Computed values

When HfZr₇C₄P in R3m is calculated with MACE-MPA-0 (machine-learned potential), the formation enthalpy is -0.8 eV atom⁻¹.

When YBiO₄ in I4₁/amd is calculated with HSE06 (remark: doubtful: it includes the strain energy of another functional's geometry), the formation enthalpy is -1.9 eV atom⁻¹.

When NiBi₂O₆ in Pnnm is calculated with r2SCAN, the formation enthalpy is -1.0 eV atom⁻¹.

We ran HSE06 on CeNiSi in I4₁md and found that its formation enthalpy is -0.8 eV atom⁻¹.

When Nb₃TiGe₂Sn₂ in P3m1 is calculated with LDA, the formation enthalpy is -0.2 eV atom⁻¹.

When Sc₂GeN in P6₃/mmc is calculated with SCAN (remark: doubtful: it includes the strain energy of another functional's geometry), the formation enthalpy is -1.5 eV atom⁻¹.

We ran r2SCAN on TiAu₃ in Pmmn and found that its formation enthalpy is -0.4 eV atom⁻¹.

We ran rev-vdW-DF2 on HfMoS₂Te₂ in P6̄m2 and found that its formation enthalpy is -0.7 eV atom⁻¹.

When WSnS4 in Cm is calculated with PET-OMat-S (machine-learned potential) (remark: doubtful: it includes the strain energy of another functional's geometry), the formation enthalpy is -0.3 eV atom⁻¹.

When Pt₃AgSi₆ in R3̄m is calculated with PBEsol, the formation enthalpy is -0.4 eV atom⁻¹.

We ran PET-OMAD-S (machine-learned potential) on MgZn2SeTe2 in P3m1 and found that its formation enthalpy is -0.6 eV atom⁻¹.

We ran vdW-DF2 on Mn3Co2Pt3Ni4 in P2/m (remark: doubtful: it includes the strain energy of another functional's geometry) and found that its formation enthalpy is 0.0 eV atom⁻¹.

We ran PET-OMat-S (machine-learned potential) on Mn₂Co₄AlGe in P4/mmm and found that its formation enthalpy is -0.3 eV atom⁻¹.

When Ba₂CaRuSe₆ in I4/m is calculated with MACE-MPA-0 (machine-learned potential), the formation enthalpy is -1.2 eV atom⁻¹.

When ZrTiPd2Si2 in I-4 is calculated with LDA (remark: doubtful: it includes the strain energy of another functional's geometry), the formation enthalpy is -0.3 eV atom⁻¹.

We ran r2SCAN on BaIn₄Bi₂ in C2/m and found that its formation enthalpy is -0.3 eV atom⁻¹.